Computed values

Q: What does r2SCAN+rVV10 give for chalcopyrite CuInS2 in I-42d?
A: The crystallographic density D_x is 4.81 g/cc, the energy above the convex hull of competing phases is -33 meV/atom and the cohesion energy is 3.87 eV atom⁻¹.
In experiments on it, the density is 4.78 g/cm³ (roquesite, calculated from cell, X-ray cell).

Q: What does r2SCAN meta-GGA give for the (0 2 3̄) surface of gadolinium indium aluminum oxide (Gd₈InAl₇O₂₄) in P1̄?
A: The γ_surf is 1.4 J/m^2.